Calculated properties

At the r2SCAN level, an In atom (bonded to 5 O; 3.86 Å from the defect) at interstitial H (charge -1; as H on metal; nearest metals In at 1.8 Å, In at 2.0 Å, In at 3.3 Å, Zn at 3.4 Å and Ga at 3.4 Å) in amorphous InGaZnO4 of low density (5.53 g/cm³) (remark: not checked against measurements; a learned potential made the glass; usually not the lowest form at this charge; without the cell's charged background, about 0.2 eV higher per unit of positive charge; with the core hole its sign may differ) shows an initial-state In 1s binding energy relative to the average for indium in the defect-free film of -0.13 eV and an initial-state chemical shift of the In 1s XPS binding energy from the same atom's defect-free value of -0.11 eV.